First-principles data

DD-RSH-CAM gives a K-for-In substitution (K_In) in zinc-blende InAs (F-43m, no. 216) a K–As nearest-neighbour bond length for charge 0 of 2.98 angstrom and a K off-site displacement, q = 0 of 1.45 angstrom.
DD-RSH-CAM gives a K-for-Al substitution (K_Al) in B3 AlAs a K–As nearest-neighbour bond length for charge -2 of 2.82 angstrom and a K off-site displacement, q = -2 of 1.00 angstrom.